DFT results

Task: estimate the r2SCAN meta-GGA result for a Zn atom (bonded to 5 O; 3.89 Å from the defect) at an O vacancy holding one H (charge +1; as H on metal; the missing O was bonded to 1 In, 1 Ga and 2 Zn; nearest metals Zn at 2.1 Å, Ga at 2.1 Å, In at 2.1 Å, Zn at 2.3 Å and Zn at 3.3 Å) in InGaZnO4 in the amorphous state (remark: not checked against measurements; a learned potential made the glass; without the cell's charged background, about 0.2 eV higher per unit of positive charge; with the core hole its sign may differ).
Answer: initial-state zinc 1s core-electron binding energy minus its mean value in the film without defects -0.42 eV and initial-state contribution to the Zn 1s binding energy shift, referenced to the same atom with no defect present 0.05 eV